formula	case	method	remark	energy required for desorption of the etch product [eV]
F-terminated m-HfO2(-111) (18.3 F nm⁻²)	reaction Hf(OiPr)3* + F* → Hf vacancy + HfF(OiPr)3(g) at a top Hf atom (originally bonded to 6 F; already out on the surface, 6.3 Å from its lattice site), restructured surface, 1.31 nm² supercell	HSE06-D3(BJ)//r²SCAN+rVV10	not checked against measurements; includes a rearrangement of the surface; the surface has many rebuilt forms, and lower ones may exist; the surface is metastable, as it has a lower form	3.64